Simulation summary

Crystal & Symmetry & Case & Theory & Remark & Result \\
\hline
non-crystalline In-Zn oxide of metal composition In:Zn = 5:1 & - & O atom (bonded to 3 In; to 4 In without the defect; 3.79 Å from the defect) at an O vacancy holding two H (charge 0; as two H on metals; the missing O was bonded to 3 In; nearest metals In at 2.0 Å, In at 2.1 Å, In at 2.2 Å, In at 3.3 Å and Zn at 3.3 Å) & HSE06 on r2SCAN geometries & such values missed their lab check; a learned potential made the glass & quadrupole coupling C_Q of ¹⁷O 4.57 MHz \\
Be segregated at the Σ5 (310)[001] symmetric tilt grain boundary in fcc Cu & - & one impurity atom per 0.81 nm² & r²SCAN & this method missed its lab check & segregation energy from a substitutional site in bulk Cu (negative if bound) (most stable site) -0.51 eV \\
interstitial H near the interface of amorphous SiO2 on monolayer MoS2 & - & 0.4 Å into the monolayer MoS2 from interface 2, bonded to 1 O at charge +1, bonded to 1 S at charge -1 & TASK & one site in one model; its depth differs with its charge; the same calculation in HSE06 missed its lab check & transition level above valence band of monolayer MoS2 (+1/0) 1.16 eV \\
oxidative addition of H$_{2}$S to Rh(C$_{2}$H$_{4}$)$_{2}$(acac) in the gas phase, giving RhH(C$_{2}$H$_{4}$)$_{2}$(acac)(SH) & - & acac: acetylacetonate & ωB97X-D3(BJ) & - & Hirshfeld charge on the Rh in the product 0.40 e \\
hafnium orthosilicate & I4$_{1}$/amd & vanadium dopant on a Hf site, -2 charge state, S = 3/2, near-C2v symmetry & PBEsol on HSE06 geometries & - & net spin on all the Hf atoms 0.05 electrons; net spin on all the O atoms 0.28 electrons; net spin on all the Si atoms 0.03 electrons; net spin on all the V atoms 2.64 electrons \\
Ge(001) 2×1 surface without co-adsorbates & - & reaction F* + H* → HF(g) (recombinative desorption) at facing atoms of two dimer rows (Ge-F and Sn-H), surface cell area 2.56 nm² & transition-state theory on r2SCAN+rVV10 & this method missed its lab check on barriers & log10 of the rate constant of crossing the barrier in s⁻¹ (300 °C) 0.9; log10 of the rate constant of crossing the barrier in s⁻¹ (400 °C) 2.7; log10 of the rate constant of crossing the barrier in s⁻¹ (500 °C) 4.1 \\
hydroxylated (101) face of α-cristobalite SiO$_{2}$ with 4.9 OH nm⁻² present as single silanols & - & band of the wag of SiH2 bonded to two O (mixed with the Si-O stretch of OH bonded to Si; one mode per cell) at the reacting site after the step O-SiH2I* + H2O → O-SiH2(OH)* + HI (earlier: SiH2I2 binds at O-H and loses I as HI), 1.6 nm² supercell & GGA-PBEsol & not checked against measurements; the product may have lower forms; rough, from few k-points & infrared intensity (per cell, summed over both in-plane directions) 350 km/mol \\
bare Ru(10-10) & - & ordered monolayer of the carboxylic acid C9H18O2 (R-COOH → RCOO* + ½ H2, R = octyl), 3.49 molecules per nm², 2 per cell & optB88-vdW on rev-vdW-DF2 geometries & this kind of calculation missed its lab check; such changes were mostly too negative; noisy by about 0.05 eV & change in work function on coating -1.19 eV \\
NO adsorbed on Si/Ti-terminated C54-TiSi2(131) (axes a < b < c) & - & - & RPBE//rev-vdW-DF2 & the same calculation in rev-vdW-DF2 missed its lab check on binding energies & harmonic free energy of adsorption at 10 Pa (200 °C) -1.66 eV; harmonic free energy of adsorption at 10 Pa (300 °C) -1.40 eV; harmonic free energy of adsorption at 10 Pa (400 °C) -1.14 eV \\
β-Si3N4(0001) with 6.0 NH2 and 6.0 NH per nm² & - & N atom (in Cl2H3N2Si; bonded to 2 H and N; accepting an H bond from N, donating an H bond to N) of the adsorbed product of the step N-SiCl3* + N2H4 → N-SiCl2(NHNH2)* + HCl (earlier: SiCl4 binds at N-H and loses Cl as HCl), coverage 0.67 per nm² & HSE06 ΔSCF on r2SCAN+rVV10 geometries & not checked against measurements; the product may have lower forms & core-level N 1s binding-energy shift (relative to N bonded to 2 H and N in gaseous N2H4) -1.48 eV \\
non-crystalline In-Zn oxide of metal composition In:Zn = 2:1 & - & 48 In atoms, quenched structure 7, no defects & r²SCAN & not checked against measurements; a learned potential made the glass & mean initial-state In 1s binding-energy shift (of the 4 bonded to 4 O, relative to the mean of all) 0.33 eV; mean initial-state In 1s binding-energy shift (of the 21 bonded to 5 O, relative to the mean of all) -0.03 eV; mean initial-state In 1s binding-energy shift (of the 23 bonded to 6 O, relative to the mean of all) -0.03 eV \\
third transition state in the aqueous cleavage of the Ge-O bond of GeF3-OSi(OH)3 (a cluster model of a silicate of Ge) by water & - & 3 further explicit waters, in pure water, associative path; at this point: 2 H transfers & B3LYP-D4/C-PCM & - & Ge-O distance (bond to the leaving group) 1.964 Å; magnitude of the imaginary frequency 578 cm-1 \\